r²SCAN gives Nb9Ni4Ge (I4/mcm) a Nb 4d partial density of states at the Fermi level per eV per Nb atom of 0.95, a Ni 3d partial density of states at the Fermi level per eV per Ni atom of 0.79, a Ge 4s partial density of states at the Fermi level per eV per Ge atom of 0.023 and a Ge 4p partial density of states at the Fermi level per eV per Ge atom of 0.077.

r2SCAN+rVV10 gives Sc13Os3Br16 (Pnnm) a Sc 3d partial density of states at the Fermi level per eV per Sc atom of 0.59, an Os 5d partial density of states at the Fermi level per eV per Os atom of 0.044 and a Br 4p partial density of states at the Fermi level per eV per Br atom of 0.046.

r²SCAN predicts that hexagonal BaVSe3 (P63/mmc) has a Ba 5d partial density of states at the Fermi level per eV per Ba atom of 0.072, a V 3d partial density of states at the Fermi level per eV per V atom of 1.00 and a Se 4p partial density of states at the Fermi level per eV per Se atom of 0.43.

r²SCAN gives HfZrAu (P4/mmm) a Hf 5d partial density of states at the Fermi level per eV per Hf atom of 0.29, a Zr 4d partial density of states at the Fermi level per eV per Zr atom of 0.35 and an Au 5d partial density of states at the Fermi level per eV per Au atom of 0.046.

r2SCAN+U gives Mg3Fe3O8 (R-3m) a Fe 3d partial density of states at the Fermi level per eV per Fe atom of 0.21 and an O 2p partial density of states at the Fermi level per eV per O atom of 0.22.

r²SCAN predicts that LaPd2P2 (I4/mmm) has a La 5d partial density of states at the Fermi level per eV per La atom of 0.29, a La 4f partial density of states at the Fermi level per eV per La atom of 0.087, a Pd 4d partial density of states at the Fermi level per eV per Pd atom of 0.22 and a P 3p partial density of states at the Fermi level per eV per P atom of 0.24.

r2SCAN+rVV10 predicts that RbI2Br4 (Fddd) has an I 5p partial density of states at the Fermi level per eV per I atom of 0.86 and a Br 4p partial density of states at the Fermi level per eV per Br atom of 0.40.

r²SCAN gives Pd3Cu5 (Cmmm) a Pd 4d partial density of states at the Fermi level per eV per Pd atom of 0.27 and a Cu 3d partial density of states at the Fermi level per eV per Cu atom of 0.15.

r²SCAN gives CrPd2 (Pnma) a Cr 3d partial density of states at the Fermi level per eV per Cr atom of 1.44 and a Pd 4d partial density of states at the Fermi level per eV per Pd atom of 0.64.

r²SCAN gives NbMn2Pt9 (P4/mmm) a Nb 4d partial density of states at the Fermi level per eV per Nb atom of 0.55, a Mn 3d partial density of states at the Fermi level per eV per Mn atom of 0.21 and a Pt 5d partial density of states at the Fermi level per eV per Pt atom of 0.73.

r²SCAN gives MgAg6Sb (P4/mmm) an Ag 4d partial density of states at the Fermi level per eV per Ag atom of 0.047, a Sb 5s partial density of states at the Fermi level per eV per Sb atom of 0.075 and a Sb 5p partial density of states at the Fermi level per eV per Sb atom of 0.60.

r²SCAN predicts that Hf2TiNiRh2Al3 (Amm2) has a Hf 5d partial density of states at the Fermi level per eV per Hf atom of 0.44, a Ti 3d partial density of states at the Fermi level per eV per Ti atom of 0.58, a Ni 3d partial density of states at the Fermi level per eV per Ni atom of 0.28, a Rh 4d partial density of states at the Fermi level per eV per Rh atom of 0.30 and an Al 3p partial density of states at the Fermi level per eV per Al atom of 0.26.

r²SCAN gives La3Ni2Rh4 (P-1) a La 5d partial density of states at the Fermi level per eV per La atom of 0.37, a La 4f partial density of states at the Fermi level per eV per La atom of 0.052, a Ni 3d partial density of states at the Fermi level per eV per Ni atom of 0.70 and a Rh 4d partial density of states at the Fermi level per eV per Rh atom of 0.50.

r²SCAN gives CaZrZn (I4/mmm) a Ca 3d partial density of states at the Fermi level per eV per Ca atom of 0.58, a Zr 4d partial density of states at the Fermi level per eV per Zr atom of 1.04 and a Zn 3d partial density of states at the Fermi level per eV per Zn atom of 0.012.

r2SCAN+rVV10 gives NiV2Te6 (C2/m) a Ni 3d partial density of states at the Fermi level per eV per Ni atom of 0.28, a V 3d partial density of states at the Fermi level per eV per V atom of 0.63, a Te 5s partial density of states at the Fermi level per eV per Te atom of 0.005 and a Te 5p partial density of states at the Fermi level per eV per Te atom of 0.21.

r²SCAN gives Y6C2AsSe3 (C2/m) an Y 4d partial density of states at the Fermi level per eV per Y atom of 0.30, a C 2p partial density of states at the Fermi level per eV per C atom of 0.045, an As 4s partial density of states at the Fermi level per eV per As atom of 0.001, an As 4p partial density of states at the Fermi level per eV per As atom of 0.055 and a Se 4p partial density of states at the Fermi level per eV per Se atom of 0.037.